- Al on Si's site with added H near the interface of nitrided SiO2 on the polar faces of 4H-SiC, 0.5 Å into the 4H-SiC from interface 1, the Si face, (0001), of 4H-SiC against nitrided SiO2: r2SCAN (remark: one site in one model; not checked against measurements) dissociation energy to interstitial H 4.9 Å inside the 4H-SiC, Fermi level at the bottom of the 4H-SiC conduction band 2.15 eV